Compound & Symmetry & Case & Theory & Remark & E_f [eV atom⁻¹] & lab value \\
\hline
B2 RuZr & Pm-3m & - & PBEsol & - & -0.64 & formation enthalpy -150 kJ/mol (calorimetry) \\
ordered ZnS₀.₄Se₀.₂Te₀.₄ & C222 & - & LDA & doubtful: it includes the strain energy of another functional's geometry & -0.58 & - \\
ferroelectric NbLiO₃ & R3c & started as R3c & MACE-MPA-0 (machine-learned potential) & - & -2.64 & formation enthalpy -1338 kJ/mol \\
Ni₄WNb₃Si₄ & Pm & - & MACE-MPA-0 (machine-learned potential) & - & -0.64 & - \\
Mg₂LaGe₂ & P-3m1 & - & PBEsol & - & -0.49 & - \\
AlGa₂N₃ & Cc & - & PBEsol & doubtful: it includes the strain energy of another functional's geometry & -0.82 & - \\
Pd4GeSi & Pmn21 & - & LAK & doubtful: it includes the strain energy of another functional's geometry & -0.46 & - \\
Nb₂CdSe₆ & P4₂/mnm & - & PBEsol & doubtful: it includes the strain energy of another functional's geometry & -0.44 & - \\
ordered MnVGe₀.₅Si₀.₅ & P4mm & - & PBE & not the ground state; doubtful: it includes the strain energy of another functional's geometry & -0.23 & - \\
VHfS₄ & P-3m1 & - & LDA & doubtful: it includes the strain energy of another functional's geometry & -1.29 & - \\
AgSe₃ & P4/mmm & - & PBEsol & - & 0.10 & - \\
AgNiV & Imm2 & - & rSCAN & doubtful: it includes the strain energy of another functional's geometry & 0.21 & - \\